Calculated properties

We ran PBE0-D3(BJ) on the gas-phase reaction CuCl(SMe2) → CuCl + Me2S and found that its R(Cu-S_LG) in the reactant, LG = leaving group is 2.140 Å, its total Wiberg-Mayer bond order to the leaving ligand is 0.40, its relaxed force constant of the cleaved bond, before cleavage is 146 N/m, its Q_Bader(L), L = leaving ligand, reactant geometry is 0.18 e and its electronic dissociation energy to unrelaxed fragments is 180 kJ/mol.